antifluorite dilithium telluride, -4.5% axial strain along [001] at fixed cross-section
functional: GW (G₀W₀@PBE)
calculated band-gap energy: 3.49 eV

BaHg [Pm-3m]
functional: r2SCAN
calculated band-gap energy: 0.00 eV
measured: band gap = 0 eV (CsCl type, a metal, no gap)